DFT-r2SCAN predicts that Sr3Ga2 in C2/c has a states at the Fermi level of 0.65 per eV per atom.
DFT-r2SCAN gives Ni3AuGa2 in P4/mmm a states at the Fermi level of 0.46 per eV per atom.
DFT-r2SCAN predicts that VWN in P4/nmm has a states at the Fermi level of 0.41 per eV per atom.
DFT-r2SCAN predicts that MgRh2Pt in Imma has a states at the Fermi level of 0.74 per eV per atom.
DFT-r2SCAN gives Ca$_2$Pt$_4$CuAl$_3$ in P$\bar{4}$m2 a states at the Fermi level of 0.36 per eV per atom.
DFT-r2SCAN predicts that Sc$_6$InP$_2$Se$_3$ in C2/m has a states at the Fermi level of 0.35 per eV per atom.
DFT-r2SCAN gives Pd$_3$Zn$_2$Al$_2$ in R$\bar{3}$m a states at the Fermi level of 0.24 per eV per atom.
DFT-r2SCAN predicts that V$_3$W$_3$Cr in P$\bar{1}$ has a states at the Fermi level of 0.69 per eV per atom.
DFT-r2SCAN gives Ca$_8$PdAu$_2$ in C2/m a states at the Fermi level of 0.63 per eV per atom.
DFT-r2SCAN predicts that LaMgNiAl in Amm2 has a states at the Fermi level of 0.43 per eV per atom.
DFT-r2SCAN gives BaRhZn$_3$ in Pm$\bar{3}$m a states at the Fermi level of 0.51 per eV per atom.
DFT-r2SCAN predicts that HfBeB in P$\bar{6}$m2 has a states at the Fermi level of 0.30 per eV per atom.
DFT-r2SCAN predicts that Sr2Ni5B4 in C2/m has a states at the Fermi level of 0.38 per eV per atom.
DFT-r2SCAN predicts that TiMn$_2$Pt$_9$ in P4/mmm has a states at the Fermi level of 0.80 per eV per atom.
DFT-r2SCAN gives BaZnSn in P6$_3$/mmc a states at the Fermi level of 0.22 per eV per atom.
DFT-r2SCAN gives BaCaPd$_2$As$_2$ in P$\bar{3}$m1 a states at the Fermi level of 0.66 per eV per atom.
r2SCAN+rVV10 gives Rb3Ag2PdCl9 in P-3m1 a states at the Fermi level of 0.17 per eV per atom.
DFT-r2SCAN gives Sc$_4$Ni$_2$PdIn in R$\bar{3}$m a states at the Fermi level of 0.55 per eV per atom.
DFT-r2SCAN gives GdNi$_5$Si$_3$ in Pnma a states at the Fermi level of 0.46 per eV per atom.
DFT-r2SCAN predicts that Hf2TaRh5 in Pbam has a states at the Fermi level of 0.32 per eV per atom.
r2SCAN+rVV10 gives Ca$_4$Pd$_3$Sb$_8$ in P$\bar{4}$m2 a states at the Fermi level of 0.51 per eV per atom.
DFT-r2SCAN predicts that LaCuAs2 in I4/mmm has a states at the Fermi level of 0.22 per eV per atom.
DFT-r2SCAN gives Zr$_5$Fe$_4$Au in P4/mmm a states at the Fermi level of 0.75 per eV per atom.
r2SCAN+rVV10 gives AuGeTe in Pmn21 a states at the Fermi level of 0.31 per eV per atom.
DFT-r2SCAN gives NiB in I4$_1$/amd a states at the Fermi level of 0.62 per eV per atom.
DFT-r2SCAN predicts that Ca$_2$Ni$_3$ZnGe$_4$ in P$\bar{4}$m2 has a states at the Fermi level of 0.43 per eV per atom.
DFT-r2SCAN gives CaAu$_8$Al$_4$ in I4/mmm a states at the Fermi level of 0.29 per eV per atom.
DFT-r2SCAN gives Sr$_3$Pd$_4$Sn$_7$ in C2/m a states at the Fermi level of 0.42 per eV per atom.
DFT-r2SCAN predicts that ordered RuGa$_{0.5}$Al$_{0.5}$ in P4/mmm has a states at the Fermi level of 0.84 per eV per atom.
DFT-r2SCAN gives Y2Au4Zn in C2/m a states at the Fermi level of 0.41 per eV per atom.
DFT-r2SCAN predicts that SrCuAl2Si in I4mm has a states at the Fermi level of 0.24 per eV per atom.
DFT-r2SCAN predicts that Ca$_2$CuNiN$_2$ in Pmmm has a states at the Fermi level of 0.22 per eV per atom.